First-principles data

As$_{39}$B$_{39}$GeSi (Pmm2); hybrid DFT (HSE06); calculated band gap 1.10 eV